monoclinic Cr1 K1 O7 V2 (space group P2/c) by r2SCAN+U shifted to the HSE06 gap → RI at 589 nm (47° from the c axis) 2.13, n (λ = 589 nm, E at 36° to a) 2.22, refractive index n along [010] at λ = 589 nm 2.34
Rb3PbHg2F9 (space group P-3m1) by r2SCAN shifted to the HSE06 gap → n(E ⊥ c) at 589 nm 1.69, real part of the refractive index for E ∥ c at 589 nm 1.72
monoclinic Cl5 Mn1 Ra1 (space group Cc) by r2SCAN+U+rVV10 shifted to the HSE06 gap → RI at 589 nm (7° from the c axis) 1.86, index of refraction at 589 nm approximately perpendicular to the bc-plane 2.18, refractive index n along [010] at λ = 589 nm 2.21
rhombohedral F6 Nb1 Sr1 (space group R3̄m) by r2SCAN shifted to the HSE06 gap → n(E ⊥ c) at 589 nm 1.43, real part of the refractive index for E ∥ c at 589 nm 1.42